Computed values

## YRh<sub>2</sub>B<sub>2</sub>C in I4/mmm, at 20 gigapascals
DFT-r2SCAN results
remark: without LO-TO splitting
highest-frequency Γ mode without LO–TO splitting: 1404 cm⁻¹

## AgTi<sub>7</sub> in Fm-3m
vdW-DF results
formation energy per atom: 0.11 eV per atom

## SrPbZnSb2 in Cmc21
DFT-r2SCAN results
formation energy per atom: -0.52 eV per atom

## Cd<sub>2</sub>Zr<sub>3</sub>O<sub>8</sub> in C2/m, (010) plane strained biaxially by +0.5%
PET-MAD-S 1.6 (machine-learned potential) results
strain energy: 0.445 meV/atom
average in-plane normal stress (+ tensile, − compressive): 1.037 GPa